DFT results

wurtzite AlN, Ir incorporated on the Al sublattice, charge +1, spin 1/2, about C1 symmetry, nucleus: Ir with 4 N at 1.97 to 2.06 Å, part of the defect and with the most spin | DD-PBE0 on HSE06 geometries (remark: transition-metal guests' couplings missed their lab check; the orbital term is left out, and may be large; the isotropic part lacks core polarization) | anisotropic ¹⁹³Ir hyperfine constant b (A∥ = a + 2b) 24.6 MHz
wurtzite GaN (space group P63mc), Ir on Ga's site, charge +1, spin 1/2, about Cs symmetry, nucleus: Ir with 4 N at 1.97 to 2.00 Å, part of the defect and with the most spin | r²SCAN on HSE06 geometries (remark: transition-metal guests' couplings missed their lab check; the orbital term is left out, and may be large; the isotropic part lacks core polarization; in a test radical the isotropic part was over 25% off the all-electron value) | anisotropic ¹⁹³Ir hyperfine constant b (A∥ = a + 2b) 22.0 MHz